Computed values

* BaCd2AgGe (space group I4mm): BLYP (remark: doubtful: it includes the strain energy of another functional's geometry) enthalpy of formation -0.34 eV/atom